Computed values

orthorhombic Ta2CrSi6 (No. 21); r2SCAN meta-GGA; C11: 386 GPa; C12: 65.6 GPa; C13: 63.1 GPa; C22: 334 GPa; C23: 105 GPa; C33: 431 GPa
Heusler Pd2HfSn (No. 225); r2SCAN meta-GGA; real permittivity ε′ at 633 nm: 2.1; imaginary relative permittivity (2nk) at 633 nm: 21
monoclinic KLiPuCl5 (No. 15); r2SCAN+U; band center ε_3p − E_VBM of occupied Cl states: -2.65 eV
hexagonal GdCuSi (No. 194); r2SCAN meta-GGA; volume per atom: 19.1 Å³/atom
monoclinic Ba2LaV3O11 (No. 14); r2SCAN meta-GGA; volume per atom: 15.8 Å³/atom
TaNbB4 (Immm); r2SCAN meta-GGA; L* (CIELAB colour): 87; CIELAB a*: -2; color parameter b*: 3; chroma C*: 3
BaLa2FeN4 (Cmcm); HSE06 hybrid DFT; calculated energy band gap: 0.69 eV
Ta3Ir4Ga (Pmmm); r2SCAN meta-GGA; volume per atom: 15.5 Å³/atom
tetragonal CaLa2Rh4Sb3 (No. 115); r2SCAN meta-GGA; Ca 3d projected DOS at the Fermi level (states/eV per Ca atom): 0.19; La 5d projected DOS at the Fermi level (states/eV per La atom): 0.54; La 4f projected DOS at the Fermi level (states/eV per La atom): 0.081; Rh 4d projected DOS at the Fermi level (states/eV per Rh atom): 0.53; Sb 5s projected DOS at the Fermi level (states/eV per Sb atom): 0.026; Sb 5p projected DOS at the Fermi level (states/eV per Sb atom): 0.33
rhombohedral Na3Tl3CaBr8 (No. 166); r2SCAN + SOC; spin splitting of the valence band: 0.00 meV; valence-band spin-splitting coefficient α: 0.00 eV Å; SOC-induced conduction-band spin splitting: 0.00 meV; conduction-band spin-splitting coefficient α: 0.00 eV Å
Ba5In2Al3Sn (P-6m2); r2SCAN meta-GGA; Al NQCC (absolute value): 2.54 MHz; highest Al NQR frequency: 0.672 MHz; main component Vzz of the EFG tensor at Sn: 2.48 ×10²¹ V/m²; EFG asymmetry parameter η at the Sn site: 0.00
tetragonal V5Ru2Ir (No. 139); r2SCAN meta-GGA; g(EF): 0.89 per eV per atom
orthorhombic Na(ClO2)F2 (No. 63); r2SCAN meta-GGA; me*[100]: 1.2 m0; electron effective mass along the c axis: 21 m0
monoclinic CuCo3(PO4)4 (No. 6); r2SCAN+U; volume per atom: 11.4 Å³/atom
rhombohedral CsNa3(NO3)4 (No. 155); r2SCAN meta-GGA; mean Bader effective charge QB of Cs: 0.92 e; mean Bader effective charge QB of Na: 0.91 e; mean Bader effective charge QB of N: 0.90 e; mean Bader effective charge QB of O: -0.60 e
tetragonal IrAsO4 (No. 109); r2SCAN meta-GGA; Ir 5d orbital occupancy per atom: 6.9; centre of gravity of the occupied Ir 5d states with respect to the Fermi energy: -3.16 eV; As 4s orbital occupancy per atom: 0.9; centre of gravity of the occupied As 4s states with respect to the Fermi energy: -11.23 eV; As 4p orbital occupancy per atom: 1.2; centre of gravity of the occupied As 4p states with respect to the Fermi energy: -8.20 eV